Calculated properties

| formula | symmetry | system | functional | theoretical band gap [eV] |
|---|---|---|---|---|
| MgBeZn4S6 | Cm | uniaxially strained by +2% along [100], zero transverse strain | HSE06 | 3.7 |